Calculated properties

amorphous InGaZnO4, Ga atom (bonded to 4 O; 3.55 Å from the defect) at an O vacancy holding one H (charge +1; as H on metal; the missing O was bonded to 2 In and 2 Zn; nearest metals In at 2.0 Å, Zn at 2.2 Å, Zn at 2.2 Å, In at 2.6 Å and Zn at 3.2 Å) | DFT-r2SCAN (remark: not checked against measurements; a learned potential made the glass; without the cell's charged background, about 0.2 eV higher per unit of positive charge; with the core hole its sign may differ) | initial-state ΔBE(Ga 1s) vs. the Ga mean in the defect-free film 0.06 eV | ΔE_B(Ga 1s, initial state) with respect to the same site in the defect-free cell 0.12 eV